Computed values

Crystal	Symmetry	System	Method	Remark	Result
gaseous InMe2(acac)	-	name: (acetylacetonato)dimethylindium	binary-encounter-Bethe (BEB) theory on G0W0 levels//ωB97X-D3(BJ)	not checked against measurements	electron energy E_max at peak ionization cross section 78 eV
gas-phase protolysis NbH3Cp2 + HCl → NbH2Cp2Cl + H2	-	-	r2SCAN-D4//ωB97X-D3(BJ)	the same calculation in ωB97M-V missed its lab check on activation energies	activation enthalpy at 298 K relative to the separated reactants on the singlet surface 59.2 kJ/mol
*RuHF4 → *RuF4 + *H on the Al/Ru-terminated RuAl(110) facet	-	-	harmonic transition-state theory on optB88-vdW//rev-vdW-DF2	the same calculation in rev-vdW-DF2 missed its lab check on barriers	log10 of the forward rate constant in s⁻¹ at 200 °C 12.2; log10 of the forward rate constant in s⁻¹ at 300 °C 12.5; log10 of the forward rate constant in s⁻¹ at 400 °C 12.7; base-10 logarithm of the per-site reverse rate constant in s⁻¹ at 300 °C and unit coverages 4.9
Zn2SnO4 (P4122) with Ga/(Ga+Zn) = 3.12% (7.7×10²⁰ cm⁻³)	-	neutral dopants in a periodic supercell, site with 6 O neighbours, lattice fixed at the undoped host's r2SCAN values, site symmetry 2	r2SCAN meta-GGA	not checked against measurements; another form is close in energy, and other methods may prefer it	Δ(E_F − E_CBM) on switching on spin-orbit coupling for the pristine host in the rigid-band approximation (RBA) at the same n-type carrier density 0.000 eV
monoclinic HfO2	P2_1/c	W–vacancy complex (WHf–VO), O site with Hf coordination number 3 and average bond distance 2.08 Å, supercell moment 1 μB for charge +3, 2 μB for charge +2	r2SCAN meta-GGA	the spin is unsure; the pair isn't bound at some charges; such barriers missed their lab check, and real ones can be far lower	classical activation energy for electron capture at charge +3, from the CC diagram 0.62 eV; activation barrier for capture of an electron at charge +3, Marcus model 0.51 eV
a-InGaO (In:Ga = 1:5)	-	Ga atom (bonded to 4 O; 3.05 Å from the defect) at an O vacancy (charge +2; the missing O was bonded to 1 In and 2 Ga; nearest metals Ga at 2.1 Å, In at 2.3 Å, Ga at 3.1 Å, Ga at 3.5 Å and In at 3.6 Å)	r2SCAN meta-GGA	such values missed their lab check; a learned potential made the glass	⁷¹Ga NMR quadrupolar coupling parameter C_Q -31.6 MHz; quadrupolar asymmetry parameter η_Q 0.77
In3AlAs4	P-43m	interstitial Pt, an ordered alloy, with the pure elements as reservoirs	r2SCAN+rVV10 with HSE06 band edges	a lower state may be missing; not checked against measurements	ΔH_f (E_F = E_VBM + E_g/2) 1.34 eV; defect charge state q (E_F at midgap) 0.00 e
cubic Y2O3	Ia-3	N on O's site next to interstitial H, charge +1, spin 1/2, about C1 symmetry, nucleus: O with 4 Y at 2.25 to 2.34 Å, 3.02 Å from the atom with the most spin	r2SCAN on HSE06 geometries	this charge is never the stable one	C_Q(¹⁷O) -1.19 MHz; spin density integrated over the atom's Voronoi cell 0.018 electrons
reaction Al(CH3CH(CH2)CH3)3* → Al(CH3CH(CH2)CH3)2* + CH3CH(CH2)CH3* on Al/Sc-terminated Al3Sc(111) precovered with 2.0 acac per nm²	-	2.03 nm² cell, acac: acetylacetonate	RPBE//rev-vdW-DF2	the layer rearranges into a higher form than its reference, and a lower one may exist; the reactant is unbound in this method, so this means little; the top lies below the separated reactants or products	activation barrier relative to the adsorbed reactant -0.25 eV
α-quartz SiO2	-	Hg atom occupying a Si lattice site (HgSi), charge -1, spin 1/2, about C2 symmetry, nucleus: O with 1 Si at 1.58 Å and 1 Hg at 2.20 Å, 2.2 Å from the atom with the most spin, mean of 2 alike	HSE06 hybrid DFT	-	isotropic ¹⁷O hyperfine constant A_iso -27.5 MHz; electron–nuclear dipolar coupling constant T for ¹⁷O (A∥ = A_iso + 2T) -37.7 MHz; spin density integrated over the atom's Voronoi cell 0.228 electrons; s-orbital spin population in the atom's PAW sphere 0.005 electrons; p-orbital spin population in the atom's PAW sphere 0.198 electrons
Ge(100)(2×1) with two Cl atoms per dimer (one on each Ge)	-	etch step (*Ge)2GeCl2 + H2O(g) → (*Ge)GeCl2(OH) + *GeH (H2O breaking the Ge-Ge back bond; once the site has reacted with 1 Cl2), in-plane cell area of 1.28 nm²	HSE06-D3(BJ)//r2SCAN+rVV10 with a ωB97M-V cluster correction	not checked against measurements; includes the strain of a crowded layer	reactant adsorption energy (negative if bound) -0.39 eV; product energy relative to the separated reactants -0.57 eV
e + Cr(CO)4(N2) → N2 + Cr(CO)4+ + 2e (dissociative ionization, gas phase)	-	-	PBE0-D3(BJ)//ωB97X-D3(BJ)	a ground state's spin is unsure	thermodynamic threshold (T = 0 K) 7.86 eV
single Zr atom on Se-deficient freestanding monolayer 1H-MoSe2, one Se atom removed from the top surface	-	binding site reached from above the sheet	r2SCAN+rVV10	-	Bader charge of Zr 1.28 e; Hirshfeld moment on Zr 0.00 Bohr magnetons; total spin moment of the cell 0.0 Bohr magnetons; shortest Zr-Mo distance 2.72 angstrom
elementary step MoF6* + * → MoF5* + F* on Mo5Si3(110) with Si termination	-	-	rev-vdW-DF2	this method missed its lab check; the saddle is mainly another motion than the bond's breaking; further bonds break past the saddle	activation barrier relative to the adsorbed reactant 0.47 eV; transition-state energy referenced to the vapor-phase reactant -1.07 eV
hydrogen-covered silicon (001)-2×1 surface containing rebonded SB steps	-	reaction Ge2H6(g) + H* → GeH3* + GeH4(g) (exchange with a surface group; the molecule's Ge atom gives one of its own H atoms to the leaving group, and takes the surface's) at a surface Si atom that is rebonded to a step, surface supercell of 4.73 nm²	transition-state theory on r2SCAN+rVV10	not checked against measurements	lg(k/s⁻¹), adsorbed state → TS, at 800 °C 6.5; lg(k/s⁻¹), adsorbed state → TS, at 1000 °C 7.6
gas-phase TS for protolytic formation of Mo(PH2)Cl3 from MoCl4 and PH3 with release of HCl	-	triplet pathway	ωB97X-D3(BJ)	-	magnitude of the imaginary vibrational frequency 1008 cm⁻¹; net charge of the first reactant fragment from Hirshfeld population analysis -0.17 e; net spin population on the first reactant fragment 1.96